Compound & Space group & System & Theory & Remark & Result \\
\hline
SiC (silicon carbide) & P6_3mc & C_Si at the C core of the vacancy-type Frank partial, 4H polytype, Burgers vector 1/4[0001], line along ⟨11-20⟩, fault plane (0001), lowest core structure found, one defect per 12.3 Å of line & DFT (r2SCAN) & this method missed its lab check in Si & binding energy to the dislocation (positive = attractive) at a Fermi level 0.57 eV above the VBM 2.72 eV; binding energy to the dislocation (positive = attractive) at a Fermi level 1.74 eV above the VBM 2.05 eV \\
Si (silicon) & Fd-3m & Co interstitial at the perfect 60° dislocation, Burgers vector 1/2⟨110⟩, line along ⟨110⟩, glide plane (111), core structure: glide set, with a 5/7 ring and its core atoms paired along the line, one defect per 15.4 Å of line & DFT (r2SCAN) & this method missed its lab check & binding energy to the dislocation (positive = attractive) at a Fermi level 0.21 eV above the VBM 0.38 eV; binding energy to the dislocation (positive = attractive) at a Fermi level 0.34 eV above the VBM 0.51 eV \\
Ta (tantalum) & Im-3m & Zr replacing Ta at a ⟨100⟩ dislocation of edge character, Burgers vector ⟨100⟩, line along ⟨011⟩, glide plane (011), one defect per 9.3 Å of line & RPBE on PBEsol geometries & the same calculation in r2SCAN missed its lab check & Eb to the dislocation, positive if attractive 1.19 eV \\
GaN (gallium nitride) & P6_3mc & Li_i at a perfect screw dislocation on the basal plane, Burgers vector 1/3⟨11-20⟩, line along ⟨11-20⟩, core structure: shuffle set, in the middle of a six-membered ring, one defect per 12.7 Å of line & DFT (r2SCAN) & this method missed its lab check in Si & dislocation binding energy of the defect with charge +1, positive if attractive 0.19 eV \\